With DFT (PBEsol), we obtain for a Mg_Al center (site 1 of 4) in Al2 Ga1 N3 in P3m1 (substitution level 1/16) (remark: doubtful: the moment doesn't fit the electron count, so bands are partly filled on this k-mesh) a total spin moment m_s of the cell of 0.626 μB and a maximum local spin moment of 0.100 μB.
With GFN1-xTB (tight binding), we obtain for a C_Ge× center in C1 Ge1 Si2 in P-4m2 (supercell of 32 atoms) a density of states N(E) averaged over approximately E_F ± 0.4 eV of 0.059 states/eV per atom.
With r2SCAN meta-GGA, we obtain for GeSb2Se2Te2 in R-3m a unit-cell parameter a of 4.153 Å, a unit-cell parameter c of 38.35 Å, a mass per unit volume of 6.340 g/cc, a ⟨d_NN⟩ of 2.906 Å and a minimum nearest-neighbour distance of 2.813 Å.
With SevenNet-l3i5+D3(BJ) (machine-learned potential), we obtain for 4H-SnS2 in P63mc a cell volume per atom of 22.9 A^3/atom.
Calculations on a Ga_Si center (site 2 of 2) in ordered Ge0.25Si0.75O2 in Cmmm (substitution level 1/6) with DFT (PBE) yield a calculated largest energy gap near the Fermi level of 3.138 eV and a calculated gap between the highest occupied and lowest unoccupied levels of 0.000 eV.
Calculations on Al1 As1 Ga2 Sb2 in Cm with DFT (PBEsol) yield a mean interatomic distance between antimony and its 4 nearest neighbouring atoms of 2.631 Å and a mean interatomic distance between arsenic and its 4 nearest neighbouring atoms of 2.508 Å.
Calculations on NiAs-type CrTe in P63/mmc with r2SCAN meta-GGA yield a density of states N(E) averaged over approximately E_F ± 0.4 eV of 0.453 states/eV per atom, a spin polarisation in the vicinity of the Fermi level of 53.57 % and a maximum local spin moment of 3.671 μB. In the lab, CrTe (P63/mmc) shows an ordered moment of 2.45 μB (NiAs type, for Cr).
Calculations on As3 Sb1 Ta5 in Cm with DFT (PBEsol) yield a mean interatomic distance between arsenic and its 6 nearest neighbouring atoms of 2.675 Å and a mean interatomic distance between antimony and its 6 nearest neighbouring atoms of 2.858 Å.
Calculations on Ni2 Ti1 W1 in P4/mmm with DFT (PBEsol) yield a cell volume per atom of 12.9 A^3/atom.
Calculations on a (110)-oriented surface of Lu1 P2 Sc1 in P4/mmm (8.2 Å thick film) with DFT (PBE) yield a surface energy γ of 0.76 J/m².
With PBE+D3, we obtain for ordered Cs0.5K0.5HF2 in I422 an effective mass of electrons of 0.53 m0.
Calculations on HfO2 in P42/nmc with DFT (PBE) yield a unit-cell parameter a of 3.589 Å, a unit-cell parameter c of 5.228 Å, a mass per unit volume of 10.38 g/cc, a ⟨d_NN⟩ of 2.064 Å and a minimum nearest-neighbour distance of 2.064 Å. In experiments on HfO2 (tetragonal, P42/nmc), the density is 10.01 g/cm³ (high-temperature phase).
With DFT (PBEsol), we obtain for a (110)-oriented surface of ordered Sn0.5Si0.5O2 in C2221 (10.2 Å thick film) a surface energy γ of 0.46 J/m².
With DFT (PBE), we obtain for a Si_N center (site 2 of 3) in ordered Sc0.75In0.25N in P4/mmm (-2.4% (001) epitaxial strain, dopant fraction 1/16) (remark: doubtful: the moment doesn't fit the electron count, so bands are partly filled on this k-mesh) a total spin moment m_s of the cell of 0.525 μB and a maximum local spin moment of 0.092 μB.
Calculations on a Mo_W center in scheelite SrWO4 in I41/a (substitution level 1/4) with r2SCAN meta-GGA yield a calculated largest energy gap near the Fermi level of 4.364 eV and a calculated gap between the highest occupied and lowest unoccupied levels of 4.364 eV.
Calculations on a neutral K interstitial in K4PtNiH4 in P4/mmm (30-atom cell, from the pure elements) with MACE-MPA-0 (machine-learned potential) yield a defect formation enthalpy ΔH_f of 1.28 eV.
Calculations on a (11-20)-oriented surface of Ca1 Ga2 in P63/mmc (6.8 Å thick film) with DFT (PBE) yield a ⟨d_NN⟩ of 2.835 Å, a slab thickness d between the centres of the outermost atoms of 4.801 Å and a minimum nearest-neighbour distance of 2.641 Å.
Calculations on the (010) surface of MgZn2O3 in Imm2 (9.8 Å film) with DFT (PBE) yield an electron affinity χ of 4.35 eV.
With DFT (PBEsol), we obtain for a (100)-oriented surface of Ba2 Ca5 in C2/m (19.7 Å thick film) a density of states N(E) averaged over approximately E_F ± 0.2 eV of 1.488 states/eV per atom.
Calculations on Ni2 Pd1 in I4/mmm with MACE-MPA-0 (machine-learned potential) yield an E_form of 0.03 eV atom⁻¹.
With DFT (PBEsol), we obtain for the (110) surface of KF in Fm-3m (20.6 Å film) an ionization energy of 5.64 eV. As measured, KF (Fm-3m) has an ionisation energy of 10.44 eV (photoelectric threshold).
With rSCAN, we obtain for the (100) surface of InAl2PAs2 in Imm2 (4.1 Å film) (remark: doubtful: it includes the strain energy of another functional's geometry) a surface energy γ of 0.63 J/m².
With RPBE+D3, we obtain for ordered In0.5Ga0.5As0.75Sb0.125P0.125 in Pm (remark: doubtful: it includes the strain energy of another functional's geometry) an E_form of -0.25 eV atom⁻¹.
Calculations on a neutral Sn vacancy in SnSiC2 in P63mc (32-atom cell) with WC (remark: doubtful: the moment doesn't fit the electron count, so bands are partly filled on this k-mesh) yield a calculated largest energy gap near the Fermi level of 0.937 eV and a calculated gap between the highest occupied and lowest unoccupied levels of 0.000 eV.